In3GaSe4 (Pm), 2D sheet, 2 layers by MACE-MPA-0+D3(BJ) (machine-learned potential) => cleaving energy 0.3 J m-2
PbSnSeTe (11-20) (R3m), 6.6 Å film by HSE06@PBE => electron affinity (EA) 3.9 eV
Ga5P2As3 (Imm2), (100) surface, 7.9 Å film by HSE06@PBE => electron affinity (EA) 3.8 eV
ZrTe5, sheet by PBE => formation energy from the elements -0.5 eV per atom